| Crystal | Symmetry | Case | experimental value | Method | Remark | Electron affinity (EA) [eV] |
|---|---|---|---|---|---|---|
| K2MnHgCl6 | P-1 | (110) surface, 14.4 Å film | - | r2SCAN+rVV10 | not the ground state | 4.1 |
| Nb2Sn3S10 | C2/m | sheet, 1 layer | - | vdW-DF-cx | - | 5.7 |
| (100) monoclinic K$_{2}$HOBr surface | #11 | 6.3 Å film | - | HSE06 | - | 0.9 |
| (10$\bar{1}$1) trigonal SrMn$_{2}$F$_{6}$ surface | #162 | 7.0 Å film | - | r2SCAN | - | 2.0 |
| Mg2Si | Fm-3m | (111) surface, 7.3 Å film | - | LDA | - | 2.9 |
| (010) orthorhombic ordered Cs$_{0.75}$Na$_{0.25}$Te surface | #71 | 12.9 Å film | - | r2SCAN | - | 2.8 |
| (100) tetragonal Ag$_{2}$CdGeS$_{4}$ surface | #121 | 11.2 Å film | - | HSE12 | - | 4.8 |
| (110) orthorhombic Ga$_{3}$N$_{2}$P surface | #36 | 10.2 Å film | - | PBEsol+D3 | - | 4.0 |
| Cu2CdGeSSe3 | Cm, no. 8 | (010) facet, film 12.0 angstroms in thickness | - | BEEF-vdW | - | 4.9 |
| CaTiF$_{6}$ | - | (001)-oriented film, about 8 Å thick, with Br for the outermost F | - | PBEsol | - | 4.8 |
| (010) orthorhombic ZnGaNO surface | #26 | 11.2 Å film | - | HSE12s | - | 4.0 |
| (100) orthorhombic ordered InSe$_{0.5}$S$_{0.5}$ surface | #31 | 10.1 Å film | - | optB86b-vdW | - | 4.4 |
| Bi$_{5}$SbSe$_{3}$Te$_{6}$ | - | neutral antisite selenium on the tellurium sublattice (site 4 of 6) in a sheet, 30-atom cell | - | HSE06 | doubtful | 4.7 |
| Sr4GaBi | C2/c | (001) surface, 12.3 Å film | - | PBEsol | - | 2.6 |
| (100) α-Na$_{2}$UO$_{4}$ surface | - | 14.2 Å film | - | r2SCAN | - | 4.1 |
| Sr$_{2}$CaI$_{6}$ | - | tellurium incorporated on the iodine sublattice (next to 2 Ca and 1 Sr) in a sheet, 1 in 18 | - | r2SCAN+rVV10 | - | 5.2 |
| (11$\bar{2}$0) hexagonal YTlSSe surface | #186 | 4.0 Å film | - | TM | - | 2.8 |
| (100) tetragonal KCaAs surface | #129 | 10.1 Å film | - | PBEsol | - | 2.2 |
| (100) tetragonal Na$_{5}$HCl$_{4}$ surface | #139 | 3.9 Å film | - | PBEsol | - | 1.8 |
| (100) orthorhombic In$_{4}$AlPSb$_{4}$ surface | #44 | 8.9 Å film | - | HSE06 | - | 3.7 |
| Bi$_{3}$SbS$_{6}$ | - | (110)-oriented film, about 8 Å thick (on the ordered crystal's own axes), with Te for the outermost S | - | PBEsol+D3(BJ) | - | 4.5 |
| LiNbO3-type MgTiO3 | R3c | (11-20) surface, 5.1 Å film | - | HISS | - | 2.5 |
| (010) monoclinic LiCrGe$_{2}$O$_{6}$ surface | #15 | 8.5 Å film | - | HSE12 | - | 3.2 |
| (10$\bar{1}$0) trigonal Li$_{3}$LaAs$_{2}$ surface | #164 | 11.2 Å film | - | vdW-DF2 | - | 3.8 |
| Lu2O3 | R-3c | (0001) surface, 7.4 Å film | Lu2O3 (Ia-3): electron affinity = 2 eV | HSE06 | - | 1.2 |
| CsCdAs | - | (100) film, about 9 Å thick (on the ordered crystal's own axes), with P for the outermost As | - | PBEsol | - | 2.4 |
| (001) monoclinic NaAlSe$_{2}$ surface | #12 | 5.6 Å film | - | TM | - | 3.6 |
| monoclinic ordered ZrSe$_{1.5}$Te$_{0.5}$ | #12 | two-dimensional crystal, 1 layer | - | r2SCAN | - | 5.0 |
| (100) tetragonal AuAsO$_{4}$ surface | #82 | 6.0 Å film | - | PBEsol+D3(BJ) | - | 6.1 |
| (11$\bar{2}$0) trigonal InAlPSb surface | #156 | 6.3 Å film | - | PBEsol+D3(BJ) | - | 4.3 |
| (11$\bar{2}$0) rhombohedral GaAl$_{2}$B$_{2}$As$_{5}$ surface | #160 | 3.8 Å film | - | HSE06 | - | 4.1 |
| CuB2C8N8 | - | freestanding sheet | - | HISS | - | 5.6 |